CsKRb3F5 (Cm)
functional: r²SCAN50+SOC
remark: doubtful: it includes the strain energy of another functional's geometry
mixing enthalpy with respect to C2/m CsRb4F5 and C2/m CsK4F5: 2.445 meV per atom